Computed values

Crystal	Symmetry	Method	Calculated band gap [eV]
CaNS₃	R-3	HSE06+D3(BJ)	0.00